Simulation summary

GGA-PBE gives a (010) slab of orthorhombic ordered WGe0.5Si1.5 [Amm2, orthorhombic] (t_film = 9.1 Å) (remark: doubtful: it includes the strain energy of another functional's geometry) a surface energy of 2.06 J m⁻².
GGA-PBEsol gives a neutral Pb interstitial in rock-salt PbTe [Fm-3m] (32-atom cell, Te-rich) a ΔEf of 3.40 eV.
r²SCAN gives a (111) slab of vacancy-ordered double perovskite cesium hexachlorostannate (t_film = 12.4 Å) an electron affinity χ of 3.78 eV.
GGA-PBEsol gives a (111) slab of cubic cobalt (Co) [Fm-3m, cubic] (t_film = 4.0 Å) a work function of 5.16 eV. In experiments on Co (fcc, Fm-3m), the work function is 5 eV.
GGA-PBEsol gives a (11-20) slab of hexagonal AlCo [P-6m2, hexagonal] (t_film = 8.1 Å) a surface energy of 2.21 J m⁻².
MACE-MPA-0 (machine-learned potential) gives orthorhombic Lu2ScTaO7 [Ama2, orthorhombic] a S-wave velocity of the polycrystalline material of 3.233 km s⁻¹ and a Debye temperature derived from elastic moduli of 461.3 K.
PBE+D3(BJ) gives the (110) surface of chalcopyrite CdGeAs2 [I-42d] (8.4 Å film) (remark: doubtful: it includes the strain energy of another functional's geometry) a surface energy of 0.67 J m⁻².
GGA-PBEsol gives a (111) slab of L12 PdCu3 [Pm-3m, cubic] (t_film = 6.3 Å) (remark: doubtful) a N(E) within ~0.2 eV of EF of 0.281 states/eV per atom.
HSE gives a neutral missing Al atom in cubic ordered Al0.75Ga0.25P [P-43m, cubic] (32-atom supercell) a calculated occupied-unoccupied gap of 0.581 eV.
PBE+D3(BJ) gives a sheet of WSSe [P-3m1] (1 layer) (remark: doubtful) an average electron effective mass of 0.69 mₑ.
MACE-MPA-0 (machine-learned potential) gives a P atom occupying an As lattice site in Nb2CAs MAX phase (1 out of 8) a ΔE_sub of -0.43 eV.
r²SCAN gives a neutral missing O atom (site 4 of 8) in monoclinic ZrTi2GeO8 [Pm, monoclinic] (24 atoms per supercell, pure elements as reference) a ΔEf of 4.05 eV.
PBE+D3 gives a S atom occupying an O lattice site in zinc-blende ZnO (1 out of 16) a calculated largest energy gap near the Fermi level of 0.616 eV and a calculated occupied-unoccupied gap of 0.616 eV. In the lab, undoped ZnO (zinc blende, F-43m) shows a band gap of 3.27 eV.
rVV10 predicts that a (110) slab of alpha-tin (11.7 Å layer with hydrogen surface passivation) has a VBM depth below vacuum of 4.64 eV.
GGA-PBE gives a (001) slab of rock-salt silver chloride [Fm-3m, cubic] (t_film = 14.0 Å) a VBM depth below vacuum of 5.53 eV. When AgCl (Fm-3m) is measured, the ionisation energy is 6 eV (photoemission threshold).
GGA-PBE predicts that MoSi2C3 [P3m1] has an a-axis lattice constant of 3.109 angstrom and a length of lattice vector c of 16.10 angstrom.